Calculated properties

| Formula | Case | Method | Remark | Lower end of the estimated range of log10 of the TiN(100) versus SiO2 uptake-rate ratio at 250 °C | Lower end of the estimated range of log10 of the TiN(100) versus SiO2 uptake-rate ratio at 400 °C | Lower end of the estimated range of log10 of the TiN(100) versus SiO2 uptake-rate ratio at 550 °C | Upper limit of log10 of the uptake rate on TiN(100) over that on SiO2 at 250 °C | Upper limit of log10 of the uptake rate on TiN(100) over that on SiO2 at 400 °C | Upper limit of log10 of the uptake rate on TiN(100) over that on SiO2 at 550 °C |
|---|---|---|---|---|---|---|---|---|---|
| bare TiN(100) surface versus an amorphous SiO2 surface with 4.1 OH per nm² | initial uptake of MoOCl4 after the inhibitor butanal (100 Pa; a full layer wherever it stays), precursor supplied at 10 Pa | transition-state theory on optB88-vdW//r2SCAN+rVV10 (no better than guessing on published processes) | r2SCAN+rVV10 missed its lab check on sticking probabilities; first steps on ideal surfaces, not a film's selectivity; one patch of a glass that a learned potential made; the limits are for a further step that takes 1 s or no time; the slab has a lower form; this approach missed its lab check on selectivity | -10.6 | -11.4 | -11.9 | 1.1 | 1.5 | 1.3 |